First-principles data

SiSe2 in Ibam, external pressure of 8 GPa | PBE+D3(BJ) | a-axis length 4.825 Å | b-axis length 9.542 Å | lattice parameter c 5.452 Å | crystal density 4.923 g/cm3 | mean distance to the closest neighbouring atom 2.267 Å | average Se-site bond length (2 nearest neighbors) 2.267 Å [experimental value: SiSe2 (phase not stated) at ambient pressure: density 3.665 g/cm³]
TiSiO4 in I-4 | PBE+U | bulk modulus B0 8 GPa
Ta3Ge4Si2 in C222, +2% [001] uniaxial strain, lateral dimensions fixed | DFT (r2SCAN) (remark: doubtful) | strain energy per atom 8.098 meV atom⁻¹
Ti5SnN6 in C2/m, (001) plane strained biaxially by +3% | DFT (r2SCAN) | computed Eg 0.0 eV
Ti2GeO in Cmmm | DFT-PBE | volume per atom 15 Å^3/atom
Pb4SSe3 in Imma | DFT (r2SCAN) | directionally averaged hole effective mass (harmonic mean) 0.136 m0
Pt7Cu3 in C2 | revPBE | density of states N(E) averaged over approximately EF ± 0.2 eV 1.202 states/eV per atom
SrPbCrNbO6 in F-43m | DFT (r2SCAN) | maximum local spin moment 2.767 μ_B